DFT results

Zn at the Σ11 (113)[1-10] symmetric tilt grain boundary in fcc Rh, substituting for Rh, 1.19 solute atoms per nm² by r²SCAN → min. Zn-Rh interatomic distance, d_min 2.52 Å, Q_Bader of solute Zn 0.50 e, segregation-induced normal expansion of the grain boundary, relative to the undecorated boundary 0.00 Å